Computed values

## Ir(111)-(2×2) with 0.25 ML of O in fcc sites, surface Ir atom (bonded to 9 Ir, and to Al of the adsorbate; 1.3 Å below the adsorbate-free surface's top heavy atom) beside reacted AlMe2Cl (split into CH3AlCl (on Ir and O) and CH3 (on O)), adsorbate coverage of 0.98 per nm²
PBEsol ΔSCF on r2SCAN+rVV10 geometries results
remark: its lab check passed, but had no case like this; other products may be lower
BE(Ir 4f7/2) relative to the Fermi edge with single-line experimental calibration: 60.43 eV
ΔBE(Ir 4f7/2) vs. the substrate peak: -0.38 eV

## rutile TiO2 with 4 In for Ti and 4 Ta for Ti in 8 formula units, lowest arrangement found, stress-free, space group P-421m, the ideal rutile cell's axes a ≤ b
DFT (PBEsol) results
remark: the same calculation in PBEsol on the r2SCAN+rVV10 structure missed its lab check
electronic contribution to the permittivity along a: 5.14
b-axis optical permittivity: 5.14
optical-frequency dielectric constant for E ∥ c: 5.52

## a single Ru adatom at a B step (with a triangular microfacet), with Ge in every third site of its edge, of Ru(0001)
transition-state theory on PBEsol results
remark: the same calculation in r2SCAN+rVV10 missed its lab check on barriers; the adatom is metastable, as it's lower once it enters or rearranges the surface; functionals disagree on its spin; the added element's arrangement is assumed; the prefactor is assumed, and may be tenfold off; only a scale, as the barrier is under 3 kT
step-edge exchange rate per path for adatom descent at 25 °C: 2.3e+11 s⁻¹
step-edge exchange rate per path for adatom descent at 100 °C: 3.9e+11 s⁻¹
step-edge exchange rate per path for adatom descent at 250 °C: 7.4e+11 s⁻¹
step-edge exchange rate per path for adatom descent at 400 °C: 1e+12 s⁻¹

## free-standing (001) slab of polar orthorhombic (Pca21) ZrO2 with 8 cation layers, polarization along c, 1 OH⁻ adsorbed on the positive surface and 1 H⁺ on the negative surface per 27 Å² cell
r2SCAN+rVV10 results
remark: not checked against measurements
average bond length d_avg in cation layer 1 counted from the face on the positive side of the polarization: 2.094 Å
average bond length d_avg in cation layer 2 counted from the face on the positive side of the polarization: 2.152 Å
average bond length d_avg in cation layer 3 counted from the face on the positive side of the polarization: 2.150 Å
average bond length d_avg in cation layer 4 counted from the face on the positive side of the polarization: 2.150 Å
average bond length d_avg in cation layer 5 counted from the face on the positive side of the polarization: 2.149 Å
average bond length d_avg in cation layer 6 counted from the face on the positive side of the polarization: 2.149 Å

## Si(100)-(2×1), with one F on each dimer atom, etch step (*Si)2SiF2 + HF(g) → (*Si)SiF3 + *SiH (HF breaking the Si-Si back bond; once the site has reacted with 1 F2), 1.18 nm² cell
ωB97M-V//r2SCAN+rVV10 with a CCSD(T) cluster correction results
remark: not checked against measurements
ΔE_ads before reaction (negative if bound): -0.32 eV
energy change from the separated reactants to the product: -1.31 eV

## silanol-terminated SiO2(101) in the α-cristobalite structure, α_OH = 4.9 OH/nm² (single silanols only), reaction O-Hf(NEtMe)3* + OH → O-Hf(NEtMe)2(OH)* + NEtMe (ligand's substitution by a radical; following O-H* + Hf(NEtMe)4 → O-Hf(NEtMe)3* + HNEtMe; the grafted Hf is bonded to one O and one OH of the surface), surface supercell of 1.63 nm²
HSE06-D3(BJ)//r2SCAN+rVV10 results
remark: not checked against measurements
E(separated products) − E(separated reactants): -1.65 eV

## Si2N2O (disilicon dinitride oxide) (space group #36), silicon–oxygen divacancy, charge -3, spin 1/2, about C1 symmetry, nucleus: N with 3 Si at 1.72 to 1.75 Å, 1.75 Å from the atom with the most spin
HSE06 hybrid DFT results
a_iso(¹⁴N): 32.2 MHz
¹⁴N anisotropic hyperfine constant b (A∥ = a + 2b): 3.06 MHz
¹⁴N quadrupole coupling constant e²qQ/h: -2.30 MHz
quadrupole asymmetry parameter: 0.14
spin-up minus spin-down electron count in the atom's Voronoi cell: 0.064 electrons
l = 0 projected spin population in the atom's PAW sphere: 0.011 electrons

## clean RuAl(110) surface, In atom (in CH3In; bonded to C, and to 2 Ru and 2 Al of the surface) of reacted InMe3 (split into CH3In (on Al and Ru) and 2 × CH3 (on Al and Ru)), adsorbate coverage of 1.00 per nm²
PBEsol ΔSCF on r2SCAN+rVV10 geometries results
remark: not checked against measurements; other products may be lower
core-level In 3d5/2 binding-energy shift (relative to In bonded to 3 C in gaseous InMe3, after adding the adsorbate-free surface's work function): -1.90 eV

## Mo adatom on bare TiC(100)
r2SCAN+rVV10 results
remark: this method missed its lab check on barriers
minimum activation energy for surface diffusion by hopping: 1.039 eV

## gas-phase dissociation Ru(acac)2 → Ru(acac) + acac, acac: acetylacetonato
PBE0-D3(BJ)//ωB97X-D3(BJ) results
remark: not checked against measurements; a ground state's spin is unsure
ΔE_diss(0 K): 4.53 eV

## gaseous PtOBr⁺, triplet, cation of: bromooxoplatinum
ωB97X-D3(BJ) results
harmonic vibrational wavenumber (mode 1 of 3, in increasing order): 125 cm-1
harmonic vibrational wavenumber (mode 2 of 3, in increasing order): 307 cm-1
harmonic vibrational wavenumber (mode 3 of 3, in increasing order): 916 cm-1

## amorphous Ta2O5 with 4.7 OH/nm², (dimethylamino)trimethylsilane adsorbed, supercell area of 1.27 nm²
HSE06-D3(BJ)//r2SCAN+rVV10 results
remark: not checked against measurements; one patch of a glass that a learned potential made; the slab has a lower form
adsorption energy for molecular (undissociated) adsorption, negative if favorable: -1.44 eV

## (110) face of silicon capped with chlorine atoms, neutral In atom on Si's site, surface supercell of 1.25 nm²
RPBE//r2SCAN+rVV10 results
remark: r2SCAN+rVV10 missed its lab check; includes the strain of a crowded layer
ΔE_seg(L6→L1, the top layer), negative for favourable segregation: -0.31 eV
E(layer 2) − E(layer 6): -0.08 eV
E_seg (layer 6 → layer 3), negative if favorable: -0.08 eV
E_seg(6→4), negative = favourable: -0.06 eV
segregation energy from the sixth atomic layer to the top atomic layer, with that site's Cl gone to the gas as ½ Cl2 (negative if favourable): 0.27 eV

## bare Cu(111), C atom (bonded to H and 2 N; C-N 1.32 to 1.34 Å) of intact adsorbed 1,2,4-triazole, coverage 1.14 per nm²
RPBE ΔSCF on r2SCAN+rVV10 geometries results
remark: not checked against measurements; a charge-transfer final state, so the main line may lie higher
core-level C 1s binding-energy shift (relative to C bonded to H and 2 N in gaseous triazole, 1.32 and 1.34 Å from its heavy neighbours, after adding the adsorbate-free surface's work function): -1.55 eV

## non-crystalline Cu65O35, quenched from the melt
LDA on PBEsol geometries results
remark: a learned potential made the glass
density of states at the Fermi level: 0.57 states/(eV atom)

## gas-phase dissociative ionization e⁻ + Cu(allyl)2 → Cu(allyl)⁺ + allyl + 2 e⁻
ωB97M-V//ωB97X-D3(BJ) results
remark: not checked against measurements
thermochemical threshold E_th(0 K): 8.63 eV

## gas-phase reaction SiMe3(NMe2) + H2O → SiMe2(NMe2)(OH) + CH4
r2SCAN-D4//PBE0-D3(BJ) results
ΔH_rxn at 298 K: -116.5 kJ mol⁻¹

## In-Ga-Zn oxide (amorphous, 1:1:4 metal atomic ratio), Ga atom (bonded to 4 O at 1.82 to 1.87 Å) (the highest in coupling of 3 such), pristine, quenched model 2
HSE06 on r2SCAN geometries results
remark: such values missed their lab check; a learned potential made the glass
⁷¹Ga C_Q: 17.3 MHz

## one Pt atom on a free-standing GaSe monolayer missing one Se atom from its upper face
r2SCAN+rVV10 results
remark: not checked against measurements; the path crosses beside the opening; a trap on the path costs more to leave; from below, a trap on the path costs more to leave
out-of-plane diffusion barrier across the sheet from the top side, from the landing site: 3.29 eV
through-sheet diffusion barrier from below, starting at the landing site: 0.36 eV

## amorphous In-Ga-Zn oxide (In:Ga:Zn = 5:1:6), In atom (neighbours O at 2.11, 2.18, 2.24, 2.25 and 2.29 Å; H at 1.87 Å; nearest metal In at 3.07 Å; 1.87 Å from the defect) at an O vacancy holding two H (charge +2; as one H on metal and a hydroxyl; the missing O was bonded to 3 In; nearest metals In at 2.0 Å, In at 2.3 Å, In at 2.6 Å, In at 2.9 Å and In at 3.3 Å)
r2SCAN meta-GGA results
remark: such values missed their lab check, which had only other elements; a learned potential made the glass
quadrupole coupling constant C_Q of ¹¹⁵In: 182 MHz
η (EFG): 0.40

## bare wurtzite ZnO(10-10), reaction Zn* + 2 Hacac(g) → Zn vacancy holding 2 H + Zn(acac)2(g) at a top Zn atom (originally bonded to 3 O), 1.34 nm² cell
RPBE//r2SCAN+rVV10 results
remark: r2SCAN+rVV10 missed its lab check on which materials etch
overall reaction energy per removed atom: -0.91 eV

## reduced-density amorphous InGaZnO4 (ρ = 5.24 g cm⁻³), O atom (bonded to 1 Ga and 2 Zn; 2.90 Å from the defect) at an O vacancy holding two H (charge +2; as one H on metal and a hydroxyl; the missing O was bonded to 2 Ga and 1 Zn; nearest metals Ga at 1.7 Å, Ga at 1.9 Å, In at 4.0 Å, Ga at 4.0 Å and Zn at 4.2 Å)
HSE06 on r2SCAN geometries results
remark: such values missed their lab check; a learned potential made the glass
nuclear quadrupole coupling constant C_Q of ¹⁷O: -5.13 MHz

## Cl⁻ formation from gaseous GeHCl by electron-induced ion-pair dissociation, leaving GeH⁺
ωB97M-V//ωB97X-D3(BJ) results
remark: not checked against measurements
thermochemical threshold E_th(0 K): 8.13 eV

## AlMe3 adsorbed on hydroxylated bixbyite Y2O3(111), with 3.1 bridging OH per nm², molecular adsorbate, areal density 0.52 nm⁻²
ωB97M-V//r2SCAN+rVV10 results
remark: not checked against measurements; counts from the monomer, though the vapour can be largely dimers
adsorption energy (negative if bound): -2.79 eV